Calculations on Cu$_2$As$_2$O$_7$ [Fdd2, No. 43] with r2SCAN+U yield an E$_f$ of -1.2 eV/atom. With r2SCAN+rVV10, we obtain for KInSn$_4$S$_{10}$ [C2/m, No. 12] (orbitals: In K S Sn) an IP of the freestanding monolayer of 7.09 eV, a work function difference ΔΦ between the two faces of a free-standing layer of 0.00 eV, a theoretical band gap shift of the free-standing single layer relative to the bulk of 0.09 eV, a total magnetic moment per area of an isolated single layer of 0 μB per nm² and an energy cost of exfoliation per unit area (ΔE$_{exf}$) of 16.3 meV/Å². Calculations on Ru2WO7 [P-1] with r2SCAN+rVV10 yield a max. atomic moment of 0.99 μB, a spontaneous magnetization of 0.21 T and an absolute DOS spin polarization at E$_F$ of 93 %. Calculations on Sc$_3$Ni$_5$Cu$_7$Cd$_3$ [P3m1, No. 156] with r2SCAN, Reuss's bound at 300 K yield a r2SCAN Reuss-averaged bulk modulus at 300 K of 129.6 GPa. With DFT (r2SCAN), we obtain for Co$_4$Ga [I4/m, No. 87] a max. atomic moment of 1.78 μB, a spontaneous magnetization of 1.37 T, an absolute DOS spin polarization at E$_F$ of 56 % and a lowest energy among non-FM spin configurations, referenced to FM of 90 meV per magnetic atom. With vdW-DF3-opt2, we obtain for AgSbTeS [Pnma, No. 62] a mass density of 5.81 g/cm^3. With r2SCAN+DMFT at 600 K with a fixed double counting, paramagnetic, we obtain for Co$_2$RhGa$_2$ [I4/mmm, No. 139] (double counting: fixed, bands: r2scan, kelvin: 600) a DMFT-calculated electronic gap of the paramagnet of 0.0 eV, a maximum persistent local magnetic moment along one axis in the paramagnetic state (DMFT) of 0.76 μB and a largest unscreened (instantaneous) local moment along one axis within DMFT of 1.54 μB. With DFT (r2SCAN), we obtain for PrZn3MnN4 [P21/m] (remark: 4f moments left out) a max. atomic moment of 2.85 μB, a spontaneous magnetization of 0.00 T and an absolute DOS spin polarization at E$_F$ of 0.00 %. With DFT (r2SCAN), we obtain for Mo4CP2 [Pbam] a net spin moment of 0.0 μ_B/atom. With DFT (r2SCAN), we obtain for BaZnSnSe$_4$ [P3$_1$, No. 144] a volume per atom of 31 A^3/atom. With DFT (r2SCAN), we obtain for Li$_5$Ba$_4$B$_{30}$ [P4/m, No. 83] a volume per atom of 10 A^3/atom. Calculations on Ti2Ga2N [P-3m1] with DFT (r2SCAN) yield a mass density of 5.90 g/cm^3, an E$_{hull}$ (compound itself excluded from the hull) of 49 meV/atom, an E$_{coh}$ per atom of 5.00 eV/atom and a D(E$_F$) of 0.42 per eV per atom. With DFT (r2SCAN), we obtain for YTa$_3$N$_6$ [C2/m, No. 12] a net spin moment of 0.0 μ_B/atom. With DFT (r2SCAN), we obtain for a (10$\bar{1}$2)-oriented surface of Zr$_3$O [P6$_2$22, No. 180] a work function of 3.2 eV. Calculations on Ca$_2$Bi$_2$(PO$_4$)$_3$Cl [P1, No. 1] with DFT (r2SCAN) yield an E$_f$ of -2.5 eV/atom. Calculations on AgSnF5·H2O [Pc] with DFT (r2SCAN) yield a shear modulus of 12 GPa and an elastic modulus of 30 GPa. With DFT (r2SCAN), we obtain for YGa$_3$Ge [C2/m, No. 12] an E$_f$ of -0.4 eV/atom. Calculations on Ni$_2$Ga$_2$O$_5$ [P2$_1$/m, No. 11] with r2SCAN+U yield an E$_f$ of -1.8 eV/atom. With r2SCAN+rVV10, we obtain for Ag$_2$ZnSnS$_3$ [Pm, No. 6] a volume per atom of 20 A^3/atom. With hybrid DFT (HSE06), we obtain for Cs2K2LiInSn3 [P1] a theoretical VBM–CBM gap of 0.8 eV. Calculations on Ta$_2$OsSi [P4$_2$/n, No. 86] with DFT (PBEsol) yield a mass density of 15.50 g/cm^3 and a D(E$_F$) of 0.41 per eV per atom. With DFT (r2SCAN), we obtain for TaMoCo4Zn2 [P4/mmm] a volume per atom of 13 A^3/atom. Calculations on a (01$\bar{1}$1)-oriented surface of Ta$_9$Ir$_2$Cu [P$\bar{3}$c1, No. 165] with DFT (r2SCAN) yield a work function of 4.0 eV. Calculations on NaAu$_3$Al$_4$ [P4/mmm, No. 123] with DFT (r2SCAN) yield a net spin moment of 0.0 μ_B/atom.